Task: estimate the RPBE result for Si [Fd-3m] (under a constant hydrostatic tension of 2 GPa, in tension along [100], other stresses relaxed, stress and strain counted from the hydrostatic state).
Answer: true stress in tension at 15% strain 17.7 GPa, true stress in tension at 17.5% strain 19.9 GPa, true stress in tension at 20% strain 21.7 GPa, true stress in tension at 22.5% strain 22.9 GPa, true stress in tension at 25% strain 23.8 GPa and true stress in tension at 27.5% strain 24.2 GPa

Task: estimate the DFT (PBEsol) result for Ta [Im-3m] (in uniaxial strain normal to (100), lateral lattice held) (remark: past the first instability in r2SCAN).
Answer: true stress in tension at 57% strain 35.6 GPa, true stress in tension at 60% strain 35.6 GPa, true stress in tension at 63% strain 35.6 GPa, true stress in tension at 66% strain 35.6 GPa, true stress in tension at 69% strain 35.4 GPa and true stress in tension at 72% strain 35.2 GPa

Q: What does RPBE give for TaN [P-6m2] (WC-type structure, under a constant hydrostatic pressure of 8 GPa, in tension along [2-1-10], other stresses relaxed, stress and strain counted from the hydrostatic state)?
A: The true stress in tension at 15% strain is 55.3 GPa, the true stress in tension at 17.5% strain is 59.4 GPa, the true stress in tension at 20% strain is 62.1 GPa, the true stress in tension at 22.5% strain is 63.1 GPa, the true stress in tension at 25% strain is 63.1 GPa and the true stress in tension at 26.2% strain is 62.9 GPa.

Task: estimate the RPBE result for Al [Fm-3m] (in uniaxial strain normal to (110), lateral lattice held).
Answer: true stress in tension at 1.2% strain 1.29 GPa, true stress in tension at 3% strain 2.94 GPa, true stress in tension at 6% strain 5.09 GPa, true stress in tension at 9% strain 6.57 GPa, true stress in tension at 12% strain 7.63 GPa and true stress in tension at 15% strain 8.37 GPa

Task: estimate the r2SCAN meta-GGA result for Rh [Fm-3m] (in tension along [111], other stresses relaxed) (remark: run without spin, though a magnetic state lies lower at the highest stress; past the first instability in r2SCAN).
Answer: true stress in tension at 10% strain 32.1 GPa, true stress in tension at 12.5% strain 35.6 GPa, true stress in tension at 15% strain 37.8 GPa, true stress in tension at 17.5% strain 39.1 GPa, true stress in tension at 20% strain 39.7 GPa and true stress in tension at 22.5% strain 39.6 GPa

Q: What does DFT (PBEsol) give for CeO2 [Fm-3m] (fluorite-type structure, in tension along [110], other stresses relaxed) (remark: past the first instability in r2SCAN)?
A: The true stress in tension at 30% strain is 19.3 GPa and the true stress in tension at 32.5% strain is 19.0 GPa.

Task: estimate the RPBE result for GaAs [F-43m] (in tension along [111], other stresses relaxed).
Answer: true stress in tension at 14% strain 9.56 GPa, true stress in tension at 15% strain 9.55 GPa, true stress in tension at 16.2% strain 9.24 GPa and true stress in tension at 17.5% strain 8.78 GPa

Task: estimate the RPBE result for MoSi2 [I4/mmm] (C11b structure, under a constant hydrostatic tension of 2 GPa, in tension along [100], other stresses relaxed, stress and strain counted from the hydrostatic state) (remark: past the first instability in r2SCAN).
Answer: true stress in tension at 15% strain 33.2 GPa, true stress in tension at 16.2% strain 33.0 GPa and true stress in tension at 17.5% strain 31.3 GPa

Q: What does DFT (PBEsol) give for Ru [P6_3/mmc] (under a constant hydrostatic pressure of 4 GPa, in tension along [2-1-10], other stresses relaxed, stress and strain counted from the hydrostatic state)?
A: The true stress in tension at 13.8% strain is 33.1 GPa and the true stress in tension at 15% strain is 31.2 GPa.

Task: estimate the RPBE result for GaN [P6_3mc] (wurtzite structure, under a constant hydrostatic pressure of 8 GPa, in tension along [0001], other stresses relaxed, stress and strain counted from the hydrostatic state).
Answer: true stress in tension at 15% strain 35.8 GPa, true stress in tension at 16.2% strain 35.4 GPa and true stress in tension at 17.5% strain 34.2 GPa

Task: estimate the r2SCAN meta-GGA result for AlNi [Pm-3m] (under a constant hydrostatic pressure of 8 GPa, in tension along [100], other stresses relaxed, stress and strain counted from the hydrostatic state) (remark: past the first instability in r2SCAN).
Answer: true stress in tension at 55% strain 51.8 GPa, true stress in tension at 57.5% strain 52.7 GPa, true stress in tension at 60% strain 53.3 GPa, true stress in tension at 62.5% strain 53.7 GPa, true stress in tension at 65% strain 53.6 GPa and true stress in tension at 67.5% strain 53.1 GPa

Q: What does DFT (PBEsol) give for InP [F-43m] (in tension along [221], other stresses relaxed)?
A: The true stress in tension at 1% strain is 0.96 GPa, the true stress in tension at 2.5% strain is 2.36 GPa, the true stress in tension at 5% strain is 4.57 GPa, the true stress in tension at 7.5% strain is 6.57 GPa, the true stress in tension at 10% strain is 8.28 GPa and the true stress in tension at 12.5% strain is 9.70 GPa.

Q: What does DFT (PBEsol) give for Co [P6_3/mmc] (under a constant hydrostatic tension of 2 GPa, in tension along [2-1-10], other stresses relaxed, stress and strain counted from the hydrostatic state)?
A: The true stress in tension at 10% strain is 12.4 GPa.

Task: estimate the r2SCAN meta-GGA result for an ordered alloy with Sb substituting for 1 of 8 N atoms in AlN [P6_3mc] (wurtzite structure, neutral Al8N7Sb cell of symmetry P3m1, in tension along [0001], other stresses relaxed).
Answer: true stress in tension at 1% strain 3.21 GPa, true stress in tension at 2.5% strain 7.85 GPa, true stress in tension at 5% strain 14.8 GPa, true stress in tension at 7.5% strain 20.3 GPa, true stress in tension at 8.8% strain 21.9 GPa and true stress in tension at 9.4% strain 22.1 GPa

Task: estimate the DFT (PBEsol) result for SiO2 [P3121] (α-quartz structure, in tension along [10-10], other stresses relaxed).
Answer: true stress in tension at 12.5% strain 13.4 GPa, true stress in tension at 15% strain 17.6 GPa, true stress in tension at 17.5% strain 22.0 GPa, true stress in tension at 20% strain 26.5 GPa, true stress in tension at 22.5% strain 31.1 GPa and true stress in tension at 25% strain 35.8 GPa

Task: estimate the RPBE result for Mo [Im-3m] (in tension along [221], other stresses relaxed) (remark: past the first instability in r2SCAN).
Answer: true stress in tension at 22.5% strain 30.5 GPa, true stress in tension at 25% strain 30.6 GPa and true stress in tension at 27.5% strain 29.6 GPa